| crystal | system | theory | remark | oxygen-17 quadrupolar coupling C_Q [MHz] |
|---|---|---|---|---|
| amorphous phase of InGaZnO₄ (270 K/ps quench) | O atom (bonded to 1 In, 1 Ga and 2 Zn; 3.13 Å from the defect) at an O vacancy holding one H (charge +1; as H on metal; the missing O was bonded to 1 In and 2 Zn; nearest metals Zn at 1.8 Å, In at 2.2 Å, Zn at 2.3 Å, In at 2.8 Å and Ga at 3.1 Å) | HSE06 on r²SCAN geometries | such values missed their lab check; a learned potential made the glass; includes a lasting rearrangement of the glass | 4.03 |